With DFT-r2SCAN, we obtain for Sn-119 Mossbauer data on BaPd₂SnSb (space group P4/nmm, No. 129) a Sn Mössbauer shift δ (w.r.t. CaSnO₃ or SnO₂) of 1.96 mm/s, a Mössbauer quadrupole splitting of tin of 1.11 mm/s, an EFG tensor eigenvalue Vzz for Sn of -13.4 ×10²¹ V/m² and an EFG asymmetry parameter η at the Sn site of 0.00.
With DFT-r2SCAN, we obtain for Sn-119 Mossbauer data on Ni₅SnGe (space group P4/mmm, No. 123) a Sn Mössbauer shift δ (w.r.t. CaSnO₃ or SnO₂) of 1.31 mm/s, a Mössbauer quadrupole splitting of tin of 0.27 mm/s, an EFG tensor eigenvalue Vzz for Sn of -3.28 ×10²¹ V/m² and an EFG asymmetry parameter η at the Sn site of 0.00.
Calculations on the 119Sn Mössbauer spectrum of Zn2SnF6 (space group P-31m) with DFT-r2SCAN yield a Sn Mössbauer shift δ (w.r.t. CaSnO₃ or SnO₂) of 4.59 mm/s, a Mössbauer quadrupole splitting of tin of 0.13 mm/s, an EFG tensor eigenvalue Vzz for Sn of -1.56 ×10²¹ V/m² and an EFG asymmetry parameter η at the Sn site of 0.00.
With DFT-r2SCAN, we obtain for the 119Sn Mössbauer spectrum of BaCuAuSn2 (space group I-4m2) a Sn Mössbauer shift δ (w.r.t. CaSnO₃ or SnO₂) of 1.97 mm/s, a Mössbauer quadrupole splitting of tin of -0.90 mm/s, an EFG tensor eigenvalue Vzz for Sn of 10.5 ×10²¹ V/m² and an EFG asymmetry parameter η at the Sn site of 0.42.